First-principles data

According to PBEsol (partly with r²SCAN force constants) + T-matrix, tungsten incorporated on the germanium sublattice in rutile germanium dioxide (space group P4_2/mnm, #136) (defect charge +1, spin magnetic moment 1 μ_B) (remark: not checked against measurements; the defect's scattering is probably a little low; a charged defect's resonance can depend on the cell's size; leaves out scattering by the defect's spin or reorientation) has a ν_res, lowest resonant scattering frequency of phonons, sharp or broad, from phase shifts of 3.6 THz.